DFT results

TiPt2Se3Te3 (P3m1) | HSE06+D3(BJ) | formation energy from the elements: -0.58 eV/atom
WPd6Zn (P4/mmm) | MACE-MPA-0 (machine-learned potential) | formation energy from the elements: -0.24 eV/atom
CsRbAuCl (F-43m) | DFT-r2SCAN (remark: without LO-TO splitting) | highest Γ-point phonon frequency: 90 cm-1
Sn3Se4Te2 (P-3m1) | DFT-PBEsol | D(E) averaged from about 0.2 eV below to about 0.2 eV above E_F: 0.248 states/eV per atom